FeSb2O6 (P42/mnm, tetragonal), (1 0 0) slab, film thickness 9.4 Å | r²SCAN | E_vac − EF 5.81 eV
BaCuGa2 (Cmcm, orthorhombic), (0 0 1) slab, film thickness 7.1 Å | r²SCAN | E_vac − EF 3.40 eV
Ir2ZnGa (P4/mmm, tetragonal), (1 1 0) slab, film thickness 10.6 Å | vdW-DF-C09 | E_vac − EF 5.06 eV
Hf2RuSi2 (P4/mbm, tetragonal), (1 0 0) slab, film thickness 12.5 Å | HSE12s | E_vac − EF 4.19 eV
VGe2 (I4/mmm, tetragonal), (1 0 0) slab, film thickness 9.7 Å | WC | E_vac − EF 4.60 eV
BaMgAg, slab model of the (001) surface, around 9 Å in thickness, indices relative to the ordered structure's axes, outermost Ba exchanged for Eu | HSE | E_vac − EF 2.57 eV
TaNi5 (Cmmm, orthorhombic), (1 0 0) slab, film thickness 7.2 Å | GGA-PBEsol | E_vac − EF 4.74 eV
V5Pd (C2/m), (010) surface, 9.1 Å film | HISS | E_vac − EF 3.65 eV